Computed values

the aqueous cleavage of the Si-N bond of Si(OPO(OH)2)(OH)2-NHSiH3 (a cluster model of nitride in phosphoric acid) by OH⁻ (3 further explicit waters, etchant at 1 mol/L, associative path) was studied in LC-ωPBE-D3(BJ)/SMD//B3LYP-D4 (remark: this method missed its lab check), where its reactant-complex free energy at 25 °C, referenced to the free reactants equals -86.8 kJ mol⁻¹, its free energy of TS1 (Si–O formation with H transfer) relative to the isolated reactants at 25 °C equals -32.7 kJ mol⁻¹, its relative Gibbs energy of the intermediate adduct (25 °C, separated reactants taken as zero) equals -89.3 kJ mol⁻¹, its relative free energy of TS2 at 25 °C (Si-N cleavage, separated reactants taken as zero) equals -68.2 kJ mol⁻¹ and its ΔGPC relative to isolated reactants (T = 25 °C) equals -111.3 kJ mol⁻¹.